Computed values

formula & symmetry & functional & theoretical bandgap [eV] \\
\hline
Mg3Se2S & Cmc21, #36 & GLLB-SC & 5.35 \\